First-principles data

According to PBEsol, W2CrFe (Fm-3m, cubic) (on the lattice of Ta2CrFe) has a calculated E_gap of 0.00 eV.
According to r²SCAN+SOC, Ag6TeSe6 (R-3m, rhombohedral) has an average volume per atom of 24.2 A^3/atom.
According to LDA, Zn4HgO5 (I4/m, tetragonal) has a DOS near E_F (about ±0.2 eV) of 0.075 states/eV per atom, a Voigt–Reuss–Hill shear modulus of 68.20 GPa, an E_VRH of 183.3 GPa, a stiffness matrix element C11 of 277.8 GPa, a stiffness matrix element C12 of 152.0 GPa and a stiffness matrix element C13 of 152.7 GPa.
According to optB88-vdW, Hf2TiSSe5 (Cm, monoclinic) (at 3 GPa) has a DOS near E_F (about ±0.2 eV) of 0.135 states/eV per atom.